| Formula | System | Functional | Remark | Result |
|---|---|---|---|---|
| Al(CH3)2 on Al-terminated Al3Ta(110) with 17.2 F atoms per nm² preadsorbed | cell cross-section 1.4 nm^2 | rev-vdW-DF2 | the surface itself rearranges; the layer rearranges into a lower form than its reference; may include a further rebuilding of the surface; the layer is metastable | q_Bader(ads) 0.94 e; adsorbate-induced work function change -0.04 eV; wavenumber of the stiffest harmonic adsorbate mode 3027 cm⁻¹ |
| In diffusion along the Si-terminated 3C-SiC(111)/Cu(111) coincidence interface | 13:9 lattice match, 13.9° rotation, strains of -1.4% and -1.4% in SiC | DFT-r2SCAN | this method missed its lab check; an idealized interface | Q along [-101] (formation + migration) 1.49 eV; Q along [1-21] (formation + migration) 1.49 eV; change in diffusion activation energy from bulk to boundary (direction of lowest activation energy) -0.21 eV; Q_gb,min − Q_bulk + E_seg -0.27 eV |
| reaction Ru(hfac)2(CO)2* → Ru(hfac)(CO)2* + hfac* on Ru(0001) precovered with 23.9 B per nm² | 1.59 nm² cell, hfac: hexafluoroacetylacetonate | harmonic transition-state theory on RPBE//rev-vdW-DF2 | the surface itself rearranges; the search may have missed a lower arrangement of the layer; only an estimate, as no saddle converged; may be too fast, as any rise to the separated fragments isn't counted; the reactant is unbound in this method, so this means little | 200 °C forward rate constant, log10(k/s⁻¹) 1.6; 300 °C forward rate constant, log10(k/s⁻¹) 3.8; 400 °C forward rate constant, log10(k/s⁻¹) 5.4 |
| Sr/Ta co-doped orthorhombic Pbcn Hf0.5Zr0.5O2 with 6.25% Sr and 12.5% Ta on the cation sites | stress-free, Hf13Zr13Ta4Sr2O64 SQS supercell, one configuration | HSE06 on r2SCAN+rVV10 geometries | not checked against measurements | relative energy with respect to the ferroelectric Pca2_1 phase -10.4 meV per formula unit |